Simulation summary

## MnTe2 (Fd-3m)
DFT (r2SCAN) results
max. atomic moment: 3.68 μB
magnetization: 0.43 T
Fermi-level spin polarization magnitude: 64 %
E(lowest non-FM order) − E(FM): 47 meV per magnetic atom
observed: MnTe2 (pyrite, Pa-3): ordered moment 5 μB (for Mn)

## Co3AsP (Amm2)
r²SCAN+rVV10 results
max. atomic moment: 0.76 μB
magnetization: 0.00 T
Fermi-level spin polarization magnitude: 0.00 %
E(lowest non-FM order) − E(FM): -14 meV per magnetic atom